Simulation summary

compound  space group  case  theory  remark  result
La3CdAlS7  #173  -  r²SCAN  signs depend on the cell's orientation  NLO coefficient d33 -0.69 pm/V; NLO coefficient d31 -0.64 pm/V
Cu3Mg2SbO6  R-3c  neutral Sb vacancy, Sb-rich  r²SCAN  ends as Cu on Sb's site, 4.6 Å from a vacancy of Cu  defect formation enthalpy ΔH_f 5.3 eV
Ba5In4Te4S7  #44  -  HSE06 with spin–orbit coupling  -  undoped a-axis Seebeck coefficient at 900 K -964 uV/K; intrinsic Seebeck coefficient along the b axis at 900 K -1154 uV/K; S_c (undoped, 900 K) 156 uV/K
Mg0.5Ni1.5V2O7  #14  chemically disordered alloy  r2SCAN+U  -  energy of mixing 0.1 meV/atom; ΔH_mix/[x(1 − x)] 0.003 eV per shared site; net spin moment m_s 0.00 μB per atom
a-Al-La-O (cation ratio Al:La = 72:28)  -  -  r2SCAN+U with HSE06's shift  a learned potential made the glass  calculated Tauc band gap 5.715 eV; refractive index n at λ = 633 nm 1.803
SrPdPtO6  #149  -  r2SCAN shifted to the HSE06 gap  -  n at 589 nm 0.79
GaAl2N3  #8  -  r²SCAN  signs depend on the cell's orientation  electro-optic tensor element r51 -0.84 pm/V; electro-optic tensor element r11 0.82 pm/V; electro-optic tensor element r13 -0.73 pm/V; electro-optic tensor element r21 -0.58 pm/V; electro-optic tensor element r33 0.41 pm/V; electro-optic tensor element r62 -0.39 pm/V
Fe6CoIr  Cmmm  -  r2SCAN with spin–orbit coupling  -  MAE/V 0.91 MJ/m³; magnetic anisotropy energy (MAE) 0.078 meV per magnetic atom; magnetic anisotropy field H_K 0.99 T; κ (magnetic hardness) 0.46; theoretical maximum energy product 1038 kJ/m³
Zr3PdPt2In2Al  #38  -  r²SCAN  -  electric field gradient V_zz at Pt 23.5 ×10²¹ V/m²; electric field gradient asymmetry η at the platinum nucleus 0.46
InAlIrO6  #163  -  r2SCAN with spin–orbit coupling  -  Ir orbital moment for magnetization along [0.19 0 1] -0.020 Bohr magnetons; O orbital moment for magnetization along [0.19 0 1] 0.011 Bohr magnetons; μ_orb of Ir (spins ∥ [120]) 0.001 Bohr magnetons; μ_orb of O (spins ∥ [120]) 0.010 Bohr magnetons
Ti2Co3In  P4/mmm  -  r2SCAN with spin–orbit coupling  -  Ti orbital moment for magnetization along the c axis 0.001 Bohr magnetons; titanium orbital moment m_orb for S ∥ a -0.002 Bohr magnetons
MnRuO4  #109  -  r2SCAN+U  -  size of the Ru NMR quadrupolar coupling C_Q 144 MHz; highest pure quadrupole resonance frequency of ruthenium 42.2 MHz
Ba4AgGe  C2/c  -  r²SCAN  -  electric field gradient V_zz at Ag 10.1 ×10²¹ V/m²; electric field gradient asymmetry η at the silver nucleus 0.47; electric field gradient V_zz at Ge 3.00 ×10²¹ V/m²; electric field gradient asymmetry η at the germanium nucleus 0.48; size of the Ge NMR quadrupolar coupling C_Q 14.2 MHz; highest pure quadrupole resonance frequency of germanium 2.33 MHz
LiLa2TaO6  #14  -  r²SCAN  -  m*_pol (electron) 12 mₑ
CdGa4Sb4S  #160  -  r2SCAN+rVV10  -  single-axis rms displacement u_rms (Cd, 0 K) 0.046 angstrom; single-axis rms displacement u_rms (Ga, 0 K) 0.045 angstrom; single-axis rms displacement u_rms (Sb, 0 K) 0.039 angstrom; single-axis rms displacement u_rms (S, 0 K) 0.054 angstrom
Fe5O8  #12  -  r²SCAN  -  magnetic moment per atom 0.2 μB per atom
BaZrN2  #129  interstitial N  r2SCAN with HSE06 band edges  further charges may be stable  charge-state transition level (+3/+2) referenced to the VBM 0.05 eV; charge-state transition level (+3/+2) under the CBM 2.02 eV; charge-state transition level (+2/+1) referenced to the VBM 0.20 eV
alphaII-VO(PO4)  -  N replacing O, 2c lattice site at (0.25, 0.25, 0.75) in reduced coordinates  r2SCAN+rVV10 with HSE06 band edges  -  no. of unpaired electrons for defect charge 0 1; no. of unpaired electrons for defect charge -1 0.00
Si  #206  -  HSE06 with spin–orbit coupling  -  thermoelectric power of the undoped crystal at room temperature -13 uV/K; thermoelectric power of the undoped crystal at 600 K 4 uV/K; thermoelectric power of the undoped crystal at 900 K 5 uV/K
CoP2O7  P21  -  r2SCAN+U  -  mean Co Bader volume 6.6 Å3; mean P Bader volume 2.8 Å3; mean O Bader volume 14.4 Å3
junction between In0.125Ga0.875P0.375Sb0.625 and AlSb0.4375As0.5625, coherently strained to (001)-oriented InP  -  -  HSE06 with spin–orbit coupling  -  conduction band offset E_c(AlSb0.4375As0.5625) − E_c(In0.125Ga0.875P0.375Sb0.625) 0.162 eV; calculated band gap E_g of In0.125Ga0.875P0.375Sb0.625 0.909 eV
Co5B2P  #140  -  r²SCAN  -  ε_1 at 633 nm -0.71
Ca5SbP2  #140  -  r2SCAN+rVV10  -  hole effective mass in the ab plane 2.4 mₑ; c-axis hole effective mass 0.71 mₑ
SrAu2Zn2In  #164  197Au nuclear gamma resonance (NGR) spectrum  r²SCAN  -  Au quadrupole splitting 1.66 mm/s; electric field gradient V_zz at Au 15.7 ×10²¹ V/m²; electric field gradient asymmetry η at the gold nucleus 0.00